First-principles data

Q: What does TM give for delta-Ni2Al3?
A: The density of electronic states g(E) within roughly 0.2 eV on either side of the Fermi level is 0.263 states/eV per atom.

Task: estimate the SCAN result for NiGe [P2_13].
Answer: density of electronic states g(E) within roughly 0.2 eV on either side of the Fermi level 0.390 states/eV per atom

Q: What does DFT-PBEsol give for Ni2B3 [P6_3/mmc]?
A: The density of electronic states g(E) within roughly 0.2 eV on either side of the Fermi level is 0.399 states/eV per atom, the shear modulus (VRH average) is 96.46 GPa, the E_Hill is 256.4 GPa, the elastic stiffness constant C11 is 304.4 GPa, the elastic stiffness constant C12 is 205.2 GPa and the elastic stiffness constant C13 is 198.6 GPa.

Q: What does OFR2 give for Sc5RhAu4 [P4/mmm] (using the Sc5RhPd4 cell parameters)?
A: The density of electronic states g(E) within roughly 0.2 eV on either side of the Fermi level is 0.666 states/eV per atom.

Q: What does SCAN+rVV10 give for CrB3 [R-3m]?
A: The density of electronic states g(E) within roughly 0.2 eV on either side of the Fermi level is 0.199 states/eV per atom.

Task: estimate the DFT-PBEsol result for BaCuZn2 [Cmcm] (biaxial ε∥ = +1%, (100) plane) (remark: doubtful: the average over energy may be far from the value at the Fermi level itself, and can even change the other way).
Answer: density of electronic states g(E) within roughly 0.2 eV on either side of the Fermi level 0.485 states/eV per atom

Q: What does OFR2 give for CoSi2 [P6/mmm]?
A: The density of electronic states g(E) within roughly 0.2 eV on either side of the Fermi level is 0.937 states/eV per atom, the average Fermi velocity is 3.741 10⁵ m/s and the ΔE (vs. I4/mcm phase) is 707.3 meV/atom.

Task: estimate the DFT (r2SCAN) result for Ti3Ga2 [P4/mbm].
Answer: density of electronic states g(E) within roughly 0.2 eV on either side of the Fermi level 1.167 states/eV per atom

Task: estimate the hybrid DFT (HSE06) result for ZrSiGe2 [Pmm2].
Answer: density of electronic states g(E) within roughly 0.2 eV on either side of the Fermi level 0.090 states/eV per atom

Q: What does SCAN+rVV10 give for Ti2MoSiGe5 [C2]?
A: The density of electronic states g(E) within roughly 0.2 eV on either side of the Fermi level is 0.303 states/eV per atom.

Task: estimate the rVV10 result for Ti2SiPTe2 [P-4m2].
Answer: density of electronic states g(E) within roughly 0.2 eV on either side of the Fermi level 0.350 states/eV per atom, shear modulus (VRH average) 31.88 GPa, E_Hill 79.37 GPa, elastic stiffness constant C11 161.4 GPa, elastic stiffness constant C12 37.02 GPa and elastic stiffness constant C13 21.05 GPa

Task: estimate the BEEF-vdW result for Ta3Cr2 [I4/mmm] (+3.6% biaxial (001) strain at constant perpendicular cell length).
Answer: density of electronic states g(E) within roughly 0.2 eV on either side of the Fermi level 1.304 states/eV per atom, total energy per atom referenced to zero strain 55.29 meV/atom and half-trace of the in-plane stress tensor (compression negative) 14.67 GPa

Task: estimate the DFT (LDA) result for NbS2 [P-6m2] (under 4 GPa pressure).
Answer: density of electronic states g(E) within roughly 0.2 eV on either side of the Fermi level 0.895 states/eV per atom and average Fermi velocity 2.636 10⁵ m/s

Q: What does DFT (r2SCAN) give for Pd2Ga [I4/mcm]?
A: The density of electronic states g(E) within roughly 0.2 eV on either side of the Fermi level is 0.367 states/eV per atom.

Task: estimate the DFT (r2SCAN) result for ZrNiSi3 [P2/m].
Answer: density of electronic states g(E) within roughly 0.2 eV on either side of the Fermi level 0.184 states/eV per atom

Q: What does MS-PBEl give for Mg4CeNdSi4 [I4/mmm]?
A: The density of electronic states g(E) within roughly 0.2 eV on either side of the Fermi level is 0.706 states/eV per atom, the spin polarization near EF is 58.44 % and the largest on-site spin moment is 2.851 μ_B.

Task: estimate the SCAN result for PdAuAg2Sn6 [P2].
Answer: density of electronic states g(E) within roughly 0.2 eV on either side of the Fermi level 0.373 states/eV per atom

Task: estimate the PBEsol+SOC result for Hf3Pt [Pm-3n].
Answer: density of electronic states g(E) within roughly 0.2 eV on either side of the Fermi level 1.125 states/eV per atom

Q: What does DFT (r2SCAN) give for Rh3Al4 [R-3m]?
A: The density of electronic states g(E) within roughly 0.2 eV on either side of the Fermi level is 0.453 states/eV per atom.

Task: estimate the DFT (r2SCAN) result for SrCuMnGe2 [I-4m2] (+3% uniaxial strain along [001]).
Answer: density of electronic states g(E) within roughly 0.2 eV on either side of the Fermi level 0.262 states/eV per atom, spin polarization near EF 34.14 %, largest on-site spin moment 3.940 μ_B, orbital magnetic moment μL of the most magnetic species 0.012 μ_B, total energy per atom referenced to zero strain 5.384 meV/atom and σ (uniaxial, tension positive) 2.896 GPa

Q: What does BEEF-vdW give for Sc2Co3Sn2 [R3m]?
A: The density of electronic states g(E) within roughly 0.2 eV on either side of the Fermi level is 0.688 states/eV per atom.

Q: What does DFT (r2SCAN) give for MnCo2Sn [Fm-3m] (+1.5% biaxial strain in the (111) plane, other dimensions held)?
A: The density of electronic states g(E) within roughly 0.2 eV on either side of the Fermi level is 0.521 states/eV per atom, the average Fermi velocity is 4.307 10⁵ m/s, the spin polarization near EF is -1.79 %, the largest on-site spin moment is 3.522 μ_B, the total energy per atom referenced to zero strain is 7.424 meV/atom and the half-trace of the in-plane stress tensor (compression negative) is 5.761 GPa.
When unstrained MnCo2Sn (L2_1, Fm-3m) is measured, the ordered moment is 4 μB (for Mn).

Task: estimate the vdW-DF-C09 result for In2NiAu3Sn3 [P3m1].
Answer: density of electronic states g(E) within roughly 0.2 eV on either side of the Fermi level 0.460 states/eV per atom

Q: What does DFT (r2SCAN) give for UAsTe [P4/nmm]?
A: The density of electronic states g(E) within roughly 0.2 eV on either side of the Fermi level is 0.980 states/eV per atom, the spin polarization near EF is 85.34 % and the largest on-site spin moment is 2.515 μ_B.
In the lab, UAsTe (UGeTe type, I4/mmm) shows an ordered moment of 1.6 μB (for U).